## copper dialuminide (#140), random substitution of aluminum by zinc, concentration 9% on the aluminum sublattice, 6.2 per 100 sites overall
DFT-PBEsol results
typical nearest-neighbor distance d(Zn–Zn): 3.68 Å
typical shortest Zn–Cu distance for each Zn atom: 2.56 Å
typical shortest Zn–Al distance for each Zn atom: 2.69 Å
typical nearest-neighbor distance d(Cu–Cu): 2.39 Å
typical shortest Cu–Al distance for each Cu atom: 2.54 Å
typical nearest-neighbor distance d(Al–Al): 2.70 Å